Q: What does r2SCAN give for SbI (P6₃/mmc, #194) (remark: doubtful)?
A: The average Fermi velocity is 7.080 10⁵ m/s.

Q: What does PET-OMAD-S (machine-learned potential) give for CoTa₂ (I4/mcm, #140) (remark: without LO-TO splitting)?
A: The maximum zone-center phonon frequency (no LO-TO splitting) is 289 cm-1.